Formula  Space group  Case  Theory  Remark  Result
In3ZnAl2Pt3Ba3  Cm, monoclinic  -  DFT-HSE06  -  formation energy -0.71 eV per atom
SnGe  P63mc, hexagonal  +1% uniaxial strain along [0001], other dimensions held  PBEsol+SOC  -  density of states within about 0.2 eV of the Fermi level 0.050 states/eV per atom
RbIBr2  R-3m, rhombohedral  -  AM05  -  formation energy -1.27 eV per atom
SnCaBa  P4/nmm, tetragonal  -  DFT-r2SCAN  -  volume 39.0 Å³ per atom
YGaV2O8  I-4  -  SevenNet-0 (machine-learned potential)  -  lowest optical phonon at the zone centre (negative if imaginary) -79.31 cm⁻¹
Al3Zn3SbAs2Se3  Cm, monoclinic  -  DFT-HSE06  -  volume 24.1 Å³ per atom
Pt2TiZrSi2  P-4m2, tetragonal  -  PET-OMAD-S (machine-learned potential)  -  lowest optical phonon at the zone centre (negative if imaginary) 98.59 cm⁻¹
Pb4CGe3  P-4m2, tetragonal  +3% biaxial strain in the (001) plane  DFT (LDA)  -  density of states within about 0.2 eV of the Fermi level 0.269 states/eV per atom
ZnMgSiO4  Cmc21, orthorhombic  -  DFT-HSE06  -  calculated band gap 5.09 eV
In2GaAl2Sb5  Imm2  -  DFT-PBEsol  doubtful: the gap is so narrow that the bands may be inverted  hole mass (harmonic mean over directions) 0.059 m_e
BiLi2Rb  Fm-3m, cubic  -  DFT-PBEsol  -  volume 25.9 Å³ per atom
Zn3CaSeTe3  R3m, rhombohedral  at 2 GPa  DFT-PBEsol  -  calculated band gap 1.42 eV